At the r2SCAN level, Mg2CoCr3S8 (space group No. 166) (T = 300 K) shows a frequency below which heat is carried in 100 nm grains (50%) of 94 cm-1 and a frequency below which heat is carried in 100 nm grains (90%) of 231 cm-1.

At the r2SCAN + spin-orbit coupling level, YCu2InO4 (space group P-3m1) (remark: The undoped crystal's own electrons and holes change the coefficient by 10 μV/K or more up to 10¹⁸ per cm³ at 600 K and up to 10¹⁹ at 900 K, and the second set's often at heavier doping and lower temperature too. Those values, of which some even have their sign reversed, hang on the gap, and on giving electrons and holes the same relaxation time. r2SCAN usually makes a gap too narrow. HSE06 gives these bands a gap of 1.89 eV) shows a undoped conductivity over relaxation time (a, 600 K) of 0.0039 ×10¹⁸ per Ω m s, a undoped conductivity over relaxation time (a, 900 K) of 0.12 ×10¹⁸ per Ω m s, a undoped conductivity over relaxation time (c, 600 K) of 0.00072 ×10¹⁸ per Ω m s and a undoped conductivity over relaxation time (c, 900 K) of 0.016 ×10¹⁸ per Ω m s.